Simulation summary

Crystal	System	Functional	Height of H above the clean surface's top atoms [Å]	Distance from H to the nearest Rh [Å]	Distance from H to the nearest other H of the layer [Å]	Bader charge of H [e]
saddle-point configuration for an inward H hop at the Rh(111) surface	the most weakly bound atom of an adsorbed layer of 14.2 H atoms/nm² (8 per cell), with the others left on the surface, between its most stable site up to 2.15 Å deep and that 2.15 to 4.3 Å deep	rev-vdW-DF2	-2.15	1.67	3.18	-0.10